DFT results

Q: What does transition-state theory on ωB97M-V//r2SCAN+rVV10 with a CCSD(T) cluster correction give for the etch step (*CH2)(*O)2SiF + CH3F(g) → (*O)2SiF2 + *CH2(CH3) (CH3F breaking the Si-C back bond; CH2 in place of one of the site's O neighbours) on α-cristobalite SiO2(101) with 4.9 single silanols per nm² (1.63 nm² cell) (remark: r2SCAN+rVV10 missed its lab check on barriers)?
A: The log10 of the pseudo-first-order rate constant in s⁻¹ per free site, from the gas at 1 Torr and 25 °C is -51.4, the log10 of the pseudo-first-order rate constant in s⁻¹ per free site, from the gas at 1 Torr and 250 °C is -28.4, the log10 of the pseudo-first-order rate constant in s⁻¹ per free site, from the gas at 1 Torr and 600 °C is -15.9, the log10 of the kinetic constant in s⁻¹ for the adsorbed molecule passing over the barrier at 25 °C is -46.5, the log10 of the kinetic constant in s⁻¹ for the adsorbed molecule passing over the barrier at 250 °C is -21.6 and the log10 of the kinetic constant in s⁻¹ for the adsorbed molecule passing over the barrier at 600 °C is -8.3.

Task: estimate the transition-state theory on HSE06-D3(BJ)//r2SCAN+rVV10 result for the reaction GaCl3(g) + H* → GaCl2* + HCl(g) (exchange with a surface group; the two bonds swap partners) at a surface Si atom on H/Si(110) (1.25 nm² surface cell) (remark: not checked against measurements; a higher saddle may lie on the way; other bonds change too).
Answer: lg(r/s⁻¹) per free surface site, gas → TS, 1 Torr, 400 °C -4.0, lg(r/s⁻¹) per free surface site, gas → TS, 1 Torr, 600 °C -2.6, lg(r/s⁻¹) per free surface site, gas → TS, 1 Torr, 800 °C -1.6, lg(r/s⁻¹) per free surface site, gas → TS, 1 Torr, 1000 °C -0.9, log10[k(400 °C)/s⁻¹], starting from the adsorbed state 2.3 and log10[k(600 °C)/s⁻¹], starting from the adsorbed state 4.8

Task: estimate the transition-state theory on RPBE//r2SCAN+rVV10 result for the reaction GeH4(g) → GeH3* + H* (dissociative adsorption; GeH3 goes to the Ge atom and H to the Si atom) at the two atoms of one dimer (bare Si and bare Ge) on otherwise H-covered Si(001)-2×1 (2.36 nm² cell) (remark: r2SCAN+rVV10 missed its lab check on barriers).
Answer: lg(r/s⁻¹) per free surface site, gas → TS, 1 Torr, 400 °C -0.8, lg(r/s⁻¹) per free surface site, gas → TS, 1 Torr, 600 °C 0.1, lg(r/s⁻¹) per free surface site, gas → TS, 1 Torr, 800 °C 0.7 and lg(r/s⁻¹) per free surface site, gas → TS, 1 Torr, 1000 °C 1.2